Simulation summary

Within r²SCAN+D3(BJ), the neutral Ti_Nb defect (site 2 of 2) in TiNb (I4/mmm) (32-atom cell) is found to have an electronic DOS in a window of about ±0.4 eV centered on the Fermi energy of 1.504 states/eV per atom. Within PBEsol+D3(BJ), ordered SrNa2Se0.5S1.5 (Cm) is found to have a calculated E_gap of 2.74 eV. Within DFT (PBEsol), a (100)-oriented surface of Y5PtS4 (I4/mmm) (7.8 Å film) is found to have a calculated E_gap of 0.00 eV. The (11-20) surface of PdNi3 (R-3m) (3.9 Å film) was studied in DFT-LDA, where its net spin moment equals 0.65 μ_B/atom. Within r²SCAN+SOC, Rh7In (Fm-3m) is found to have an electronic DOS in a window of about ±0.4 eV centered on the Fermi energy of 1.029 states/eV per atom. La3Ni2Si3 (Cmcm) was studied in HSE06 hybrid DFT (remark: doubtful: it includes the strain energy of another functional's geometry), where its formation energy per atom equals -0.77 eV atom⁻¹. Within HSE06 hybrid DFT, Sr2InGa3O8 (R-3m) is found to have a crystal density of 5.683 g/cc, an average nearest-neighbor distance ⟨d_NN⟩ of 2.084 Å, a lattice parameter along the a axis of 6.293 Å, a c of 16.03 Å, an average distance from In to its 6 nearest neighbors of 2.191 Å and an average distance from Ga to its 6 nearest neighbors of 2.046 Å. Within r2SCAN meta-GGA, the Li_Au defect in A15 V3Au (1 in 8) is found to have an electronic DOS in a window of about ±0.4 eV centered on the Fermi energy of 1.245 states/eV per atom. Within HSEsol, a (001)-oriented surface of gadolinium orthoniobate (I41/a) (5.5 Å film) is found to have a maximum local spin moment of 6.910 μ_B. A (100)-oriented surface of WCo3 (Pmmn) (8.1 Å film) was studied in r2SCAN meta-GGA, where its surface energy per unit area equals 2.75 J m-2. Within HSE06 hybrid DFT, the Te_S defect (site 2 of 4) in HgZn2S3 (R3) (1 in 24) is found to have a ΔE_sub of 0.66 eV. ordered Cd0.2Zn0.8Se0.6Te0.4 (Imm2) was studied in r2SCAN meta-GGA, where its hole conductivity effective mass (directional harmonic mean) equals 0.270 mₑ.